* overlayer of OH on the Si-terminated hexagonal MoSi$_{2}$(10$\bar{1}$1) surface, 1.07 nm² surface supercell: r2SCAN+rVV10//rev-vdW-DF2 (remark: not checked against measurements; the surface itself rearranges; at best metastable in rev-vdW-DF2) mean formation energy per adsorbate (16.9 per nm², against H2O(g) and H2(g)) -1.04 eV
* an adlayer of HCOO on Mo(321), 1.11 nm² cell: optB88-vdW//rev-vdW-DF2 (remark: a forced packing, past saturation) mean formation energy per adsorbate (12.6 per nm², against H2O(g), CH4(g) and H2(g)) 0.85 eV
* NH adlayer on the Si-terminated C54 TiSi$_{2}$(111) surface, 1.36 nm² surface supercell: optB88-vdW//rev-vdW-DF2 (remark: not checked against measurements; the surface itself rearranges) mean formation energy per adsorbate (2.2 per nm², against NH3(g) and H2(g)) -0.60 eV, mean formation energy per adsorbate (4.4 per nm², against NH3(g) and H2(g)) -0.56 eV, mean formation energy per adsorbate (11.0 per nm², against NH3(g) and H2(g)) -0.58 eV, mean formation energy per adsorbate (13.2 per nm², against NH3(g) and H2(g)) -0.60 eV, mean formation energy per adsorbate (15.4 per nm², against NH3(g) and H2(g)) -0.56 eV, mean formation energy per adsorbate (16.1 per nm², against NH3(g) and H2(g)) -0.56 eV